a-SiO2 terminated by OH at an areal density of 4.1 nm⁻², band of the Hf-N stretch of N bonded to two C and Hf (mixed with the skeletal bend at N bonded to two C and Hf; rock of CH3 bonded to N; the 3rd highest in wavenumber of 3 such; one mode per cell) at the reacting site after the step O-H* + Hf(NEtMe)4 → O-Hf(NEtMe)3* + HNEtMe, 1.5 nm² cell | rev-vdW-DF2 (remark: such values missed their lab check in r2SCAN+rVV10; one small patch, and a learned potential made the glass; the product may have lower forms) | ν̃_harm 476 cm⁻¹
Si(111), with one H on each top Si atom, band of the Si-H stretch of SiH bonded to three Si (9 modes per cell), 1.2 nm² cell | r²SCAN+rVV10 | ω_harm (intensity-weighted mean) 2152 cm⁻¹ | Morse-corrected vibrational frequency 2071 cm⁻¹ | harmonic wavenumber after deuteration (H → D) 1548 cm⁻¹
β-Si3N4(0001) with 6.0 NH2 and 6.0 NH per nm², band of the umbrella of CH3 bonded to Si (2 modes per cell) at the reacting site after the step N-H* + SiMe2(NMe2)2 → N-SiMe2(NMe2)* + HNMe2, 1.5 nm² cell | rev-vdW-DF2 (remark: such values missed their lab check in r2SCAN+rVV10; the product may have lower forms) | ω_harm (intensity-weighted mean) 1233 cm⁻¹
hydroxylated monoclinic HfO2(-111), with 2.3 terminal OH and 2.3 bridging OH per nm², band of the skeletal bend at C bonded to Mo and O (mixed with the skeletal bend at Mo bonded to five C and O; skeletal bend at O bonded to C and Hf; the highest in wavenumber of 3 such; 2 modes per cell) at the reacting site after the step Mo(CO)6 → Mo(CO)5* + CO, 1.3 nm² cell | r²SCAN+rVV10 (remark: such values missed their lab check in r2SCAN+rVV10; the product may have lower forms) | ω_harm (intensity-weighted mean) 548 cm⁻¹ | harmonic wavenumber after deuteration (H → D) 548 cm⁻¹
hydroxylated α-Al2O3(0001) with a bridging OH density of 15.3 nm⁻², band of the bend of OH bonded to two Al and Hf (the lower in wavenumber of 2 such; 2 modes per cell) at the reacting site after the step O-H* + HfCl4 → O-HfCl3* + HCl, 1.4 nm² cell | rev-vdW-DF2 (remark: such values missed their lab check in r2SCAN+rVV10; the product may have lower forms) | ω_harm (intensity-weighted mean) 841 cm⁻¹